Computed values

Calculations on a single H adatom on Ir(111) with r2SCAN+rVV10 yield a nearest-neighbor Ir distance at the saddle point of the minimum-barrier hop of 1.64 angstrom, an adatom height at the transition state of the easiest hop, relative to the clean surface's outermost atom of 1.37 angstrom, a Bader charge at the saddle point of the lowest-barrier hop of -0.08 e and an absolute Hirshfeld spin moment of the adatom at the saddle point of the easiest hop of 0.00 μB.